First-principles data

r2SCAN predicts that a Zn atom (neighbours O at 1.90, 1.98 and 2.01 Å; nearest metal Zn at 2.72 Å; 1.9 Å from the defect) with the most spin in its sphere at an O vacancy with one H 4.0 Å away (charge 0; as H on metal; the missing O was bonded to 4 Zn; the metals nearest to the vacant site are Zn at 1.7 Å, Zn at 1.9 Å, Zn at 2.0 Å, In at 2.5 Å and Zn at 3.2 Å) in amorphous 5:1:6 indium-gallium-zinc oxide (remark: not checked against measurements; a learned potential made the glass; it may ionize in a larger cell; the isotropic part lacks core polarization; this form is never the stable one in HSE06) has an isotropic ⁶⁷Zn hyperfine coupling of 246 MHz, a principal ⁶⁷Zn hyperfine value (smallest in size) of 236 MHz, a principal ⁶⁷Zn hyperfine value (middle in size) of 237 MHz and a principal ⁶⁷Zn hyperfine value (largest in size) of 264 MHz.